First-principles data

formula & symmetry & system & functional & remark & result \\
\hline
K2PdS2 & Cmc21 & - & LDA & - & electron effective mass 0.72 electron masses \\
Ag1 Ga2 Pd2 & #164 & - & r2SCAN & - & volume 17.0 Å³ per atom \\
InHHfF6 & P1 & - & HSE06 & without LO-TO splitting & highest zone-center phonon 1700 cm⁻¹ \\
Ir1 Sc1 Sn1 & #216 & - & HSE06 & - & lowest optical phonon at the zone centre (negative if imaginary) 126.0 cm⁻¹ \\
CaPtGe & P63/mmc & - & MACE-MPA-0 (machine-learned potential) & - & elastic constant C44 36.22 GPa; Poisson's ratio (Hill average) 0.305; longitudinal speed of sound in a polycrystal 3.604 km/s; transverse speed of sound in a polycrystal 1.908 km/s; elastic Debye temperature 228.9 K \\
Ga7NP3As3 & R3m & - & optB86b-vdW & doubtful: it includes the strain energy of another functional's geometry & formation energy -0.26 eV per atom \\
TiW & P4/nmm & - & PBEsol & - & elastic Debye temperature 311.1 K \\
Li2 S1 Sn1 Te2 & #156 & - & rev-vdW-DF2 & without LO-TO splitting & highest zone-center phonon 266 cm⁻¹ \\
S1 Se2 Te1 Zn4 & #160 & - & PET-OMat-S (machine-learned potential) & - & volume 24.2 Å³ per atom \\
Bi1 Cs1 Te2 & #166 & - & PET-OMAD-S (machine-learned potential) & - & formation energy -0.61 eV per atom \\
Ag1 Ge2 Ni1 Y1 & #119 & - & r2SCAN & - & phonon-limited resistivity at 300 K 16.9 μΩ cm \\
Ag1 In1 Sn1 & #46 & - & PET-OMAD-S (machine-learned potential) & - & bulk modulus 64 GPa \\
Cs1 K2 O8 P2 Sc1 & #164 & - & r2SCAN & without LO-TO splitting & highest zone-center phonon 1161 cm⁻¹ \\
Fe3 Ga1 Si2 & #191 & +1.6% equibiaxial strain in (0001), other strain components zero & HSE06 & - & density of states within about 0.4 eV of the Fermi level 0.294 states/eV per atom; highest zone-centre vibration of the computed cell 418.6 cm⁻¹; largest spin moment on one atom 2.694 μB; energy relative to the unstrained cell 7.066 meV/atom; mean in-plane stress, positive in tension 4.642 GPa \\
Ir10 Ta1 V1 & #12 & - & PET-OMat-S (machine-learned potential) & - & shear modulus (Hill average) 193.2 GPa; Young's modulus (Hill average) 483.3 GPa; highest zone-centre vibration of the computed cell 226.0 cm⁻¹; energy of mixing from VIr5 and TaIr5 in the Cmmm structure 8.020 meV/atom; Poisson's ratio (Hill average) 0.251; longitudinal speed of sound in a polycrystal 5.339 km/s \\
Ga1 In2 Te3 & #164 & +2% biaxial strain parallel to (0001) & MN12-SX & - & calculated band gap 0.00 eV \\
S1 Se1 Zn2 & #122 & - & PBEsol & - & volume 20.7 Å³ per atom \\
C1 Ge3 Sn6 & #160 & P = 3 GPa & HSEsol & - & volume 25.4 Å³ per atom \\
Cu1 La1 O3 & #167 & -1.5% equibiaxial strain in (10-10), other strain components zero & PBEsol & without LO-TO splitting & highest zone-center phonon 633 cm⁻¹ \\
SbGaF6 & R-3 & on the lattice of SbAlF6 & PBEsol & - & lowest optical phonon at the zone centre (negative if imaginary) 111.5 cm⁻¹ \\
Ga3 In1 S2 Se1 Te1 & #8 & - & r2SCAN+D3(BJ) & - & electron effective mass 0.19 electron masses \\
Ga1 Ni2 Si1 & #194 & - & AM05 & - & density of states within about 0.2 eV of the Fermi level 0.322 states/eV per atom \\
Hf5 Nb1 Pd2 & #139 & - & r2SCAN & - & volume 19.4 Å³ per atom \\
NbCoNiAl & F-43m & -1% uniaxial strain along [111] & PBEsol+DMFT & - & largest lasting moment of a d shell in the paramagnet 0.462 μB; largest instantaneous moment of a d shell 1.720 μB; mass enhancement of the quasiparticles 1.552 \\